Computed values

With PET-OMat-S (machine-learned potential), we obtain for Ti2CoSb (P21/m) (on the lattice of Zr2CoSb) an incompressibility of 49 GPa. With MACE-MPA-0 (machine-learned potential), we obtain for Mn2V3GaS8 (R-3m) (remark: not the ground state) an incompressibility of 71 GPa.